Computed values

PtSi thermal ALD (Pt(CH3)2(CO)2 → SiH2Cl2 pulse sequence) on PtSi(011) (Si-terminated, b < a < c), doses: 10 Pa for 2 s then 100 Pa for 10 s, with 5 s purges by a mean-field microkinetic model on r2SCAN+rVV10//rev-vdW-DF2 (worse than guessing on published processes) (remark: this model missed its lab check; growth from the precursor alone may be false; the model has no sink for the precursor's carbon, so any that stays limits growth; saturation is unsure, as dense layers rebuild the surface; unlimited, CVD-like growth from an endless supply of gas, off the film's composition, with solid C favoured) => net growth per cycle of platinum at a deposition temperature of 300 °C 2.5 atoms/nm², net growth per cycle of silicon at a deposition temperature of 300 °C 0.00 atoms/nm², net growth per cycle of platinum at a deposition temperature of 400 °C 13 atoms/nm², net growth per cycle of silicon at a deposition temperature of 400 °C 0.00 atoms/nm²